Computed values

a vacuum-separated HfO2 (001) slab containing 6 cation planes and constructed from the tetragonal structure (space group P42/nmc) (indexed on a 3.6 × 3.6 × 5.2 Å cell, with 4 H2O taken up on each face per 25 Å² cell) was studied in PBEsol on r2SCAN+rVV10 geometries (remark: the same calculation in r2SCAN+rVV10 missed its lab check; it may have no barrier to the lower form; only metastable), where its surface energy (mean of both faces, relative to the crystal and free H2O at 0 K) equals -0.99 J/m2. A substitutional Ta impurity at the Al site (Ta_Al) in wurtzite aluminium nitride (space group P63mc) (charge 0, spin 1, about C3v symmetry, nucleus: Al with 4 N at 1.87 to 1.91 Å, 3.31 Å from the atom with the most spin, mean of 3 alike) was studied in PBEsol on HSE06 geometries (remark: the sign means little, as η is near 1), where its quadrupole coupling eQVzz/h of ²⁷Al equals 2.55 MHz. Within r2SCAN on r2SCAN+rVV10 geometries, the reaction Si-O + H2S → Si-SH + H-O of one molecule with one Si-O bond in borophosphosilicate glass with three B and two P to 14 Si (modelled as Si28B6P4O75) (at one 1.62 Å bond picked for a low transition state, with the attacked Si bonded to 4 O, and the leaving O to 2 Si at an angle of 144° to the bond) (remark: the same calculation in r2SCAN+rVV10 missed its lab check on reaction energies; the glass is a bond-switching model) is found to have a reaction energy (from the free gas and the empty glass, negative if favourable) of 0.86 eV. polar orthorhombic (Pca21) ZrO2 with V on 6.25% of the cation sites and N on 3.12% of the anion sites (stress-free, one quasi-random Zr30V2O62N2 cell, uniform polarization reversal through the tetragonal structure) was studied in r2SCAN+rVV10, where its mean travel of the anions relative to the cations equals 0.526 Å and its effective charge of an anion over its travel equals -1.96 e. The Hf–vacancy complex (Hf_Ga–V_Ga) in monoclinic gallia (on the Ga site with 4 O neighbours at a mean 1.84 Å and the Ga site with 4 O neighbours at a mean 1.84 Å, net spin 2 μB at charge 0 and 1 μB at charge -1) was studied in DD-r2SCAN (remark: it has rearranged away from the named sites; one charge is never the lowest (negative U); from an extrapolated curve; such barriers missed their lab check, and real ones can be far lower), where its classical capture barrier from the configuration-coordinate curves (electron capture at charge 0) equals 0.39 eV. An O atom (in C5HF6O2; bonded to C, and to Y of the surface; one of 2 alike) of reacted hexafluoroacetylacetone (enol) (split into C5HF6O2 (on Y) and H (on O)) on surface-hydroxylated bixbyite-structured Y2O3(111) bearing 3.1 bridge-bonded OH per nm² (coverage 0.52 per nm²) was studied in r2SCAN ΔSCF on r2SCAN+rVV10 geometries (remark: not checked against measurements; other products may be lower; less sure, as electrons probably drifted into a level that the hole pulls down), where its core-level O 1s binding-energy shift (relative to O bonded to C in gaseous Hhfac) equals -2.67 eV and its final-state (screening) part of the O 1s shift (relative to O bonded to C in gaseous Hhfac) equals -1.28 eV. gaseous InMe(OEt) (name: ethoxo(methyl)indium) was studied in G0W0@ωB97X-D3(BJ)//ωB97X-D3(BJ) (remark: not checked against measurements), where its binding energy of occupied level 19 (counted from the highest, with levels of like energy grouped) equals 24.3 eV, its binding energy of occupied level 20 (counted from the highest, with levels of like energy grouped) equals 24.4 eV and its binding energy of occupied level 21 (counted from the highest, with levels of like energy grouped) equals 29.3 eV. Si on Ru's site in a stack of amorphous Al2O3 between Ru(0001) electrodes (in the electrode's outer plane at interface 1, at a site bonded to 1 O + 9 Ru, 10.5×10¹³ per cm²) was studied in LAK (remark: one site in one model; not checked against measurements), where its formation energy at the electrode's Fermi level (against Si and hcp Ru) equals -1.55 eV. gaseous WOCl2 (name: dichlorooxotungsten) was studied in binary-encounter-Bethe (BEB) theory on G0W0 levels//ωB97X-D3(BJ) (remark: not checked against measurements; a ground state's spin is unsure), where its peak total electron-impact ionization cross section equals 12.9 Å² and its electron energy at the peak of the ionization cross section equals 74 eV. Within HSE, P on Si's site next to vanadium (V, which isn't a vacancy) on Si's site in 4H-SiC (space group P63mc) (4H polytype, charge 0, spin 1, on the quasi-cubic site of Si and the quasi-cubic site of Si, about C1 symmetry, nucleus: Si with 4 C at 1.85 to 1.90 Å, 3.04 Å from the atom with the most spin) is found to have a net spin on the atom (in its Voronoi cell) of 0.007 electrons, a net s spin on the atom (in its PAW sphere) of 0.003 electrons and a net p spin on the atom (in its PAW sphere) of 0.003 electrons. Within r²SCAN, the Al–La complex (Al_Zr–La_Zr) in hafnium zirconate (HfZrO4) (space group Pc) (polar orthorhombic phase, Hf and Zr in alternate (001) planes, charge -2, atom: Al with 5 O at 1.83 to 2.12 Å, part of the defect) is found to have a Bader charge of Al (ground state) of 2.50 e. Within HSE, a trivalent silicon defect bonded to three oxygen atoms near the interface of SiO2 on the polar faces of 4H-SiC (4.6 Å into the amorphous SiO2 from interface 1, the Si face, (0001), of 4H-SiC against SiO2, total charge 0, reaction: Si• + H2S → Si-SH + H) (remark: one path at one site in one model; an end point may not be fully relaxed; not checked against measurements) is found to have a reverse barrier of 0.09 eV.